First-principles data

Ta8Mo (#139) was studied in SevenNet-l3i5 (machine-learned potential), where its arithmetic mean of the Voigt and Reuss shear moduli equals 29.38 GPa, its E_Hill equals 84.12 GPa, its elastic constant C11 equals 248.2 GPa, its elastic constant C12 equals 182.7 GPa, its elastic constant C13 equals 183.1 GPa and its elastic constant C33 equals 249.2 GPa.
Within PET-OMAD-S (machine-learned potential), Ta4Mo3 (#107) is found to have an arithmetic mean of the Voigt and Reuss shear moduli of 62.33 GPa, an E_Hill of 170.1 GPa, a total energy with respect to the C2/m structure of 48.73 meV/atom, a ν_H of 0.365, a longitudinal sound velocity v_l (polycrystalline) of 4.495 km/s and a v_t (polycrystal) of 2.074 km/s.
Within SevenNet-l3i5 (machine-learned potential), Cu2CdSiSeS3 (#1) is found to have an arithmetic mean of the Voigt and Reuss shear moduli of 22.17 GPa, an E_Hill of 59.84 GPa, a ν_H of 0.350, a longitudinal sound velocity v_l (polycrystalline) of 4.628 km/s, a v_t (polycrystal) of 2.223 km/s and a Debye characteristic temperature from elastic data of 271.9 K.
LiZn2ScO4 (Ama2) was studied in MACE-MPA-0 (machine-learned potential), where its arithmetic mean of the Voigt and Reuss shear moduli equals 40.82 GPa, its E_Hill equals 108.5 GPa, its ω_max(Γ) of the simulation cell equals 607.4 1/cm, its ΔE vs. I-42m order equals 6.514 meV/atom, its ν_H equals 0.330 and its longitudinal sound velocity v_l (polycrystalline) equals 6.254 km/s.